We ran r2SCAN+rVV10 on K2SnSiH6 (Pm) and found that its net magnetic moment is 0.00 μB per atom. We ran r²SCAN on Li<sub>2</sub>MgPt<sub>4</sub>Zn (P-6m2) and found that its net magnetic moment is 0.00 μB per atom. We ran r²SCAN on BaPd<sub>2</sub>Zn<sub>2</sub> (I4/mmm) and found that its net magnetic moment is 0.00 μB per atom. We ran r²SCAN on AgZn<sub>2</sub>GaSe<sub>4</sub> (I-42m) and found that its net magnetic moment is 0.00 μB per atom. When Lu2Y2ThIn3 (Cmcm) is calculated with r²SCAN (remark: the magnetic order is undecided), the net magnetic moment is 0.04 μB per atom. When Li<sub>4</sub>CaSn<sub>4</sub>Te<sub>7</sub> (P2<sub>1</sub>/m) is calculated with r2SCAN+rVV10, the net magnetic moment is 0.00 μB per atom. When NaHCl<sub>2</sub> (C2/m) is calculated with r2SCAN+rVV10, the net magnetic moment is 0.00 μB per atom. When YbGa2Al2 (I4/mmm) is calculated with r²SCAN, the net magnetic moment is 0.00 μB per atom.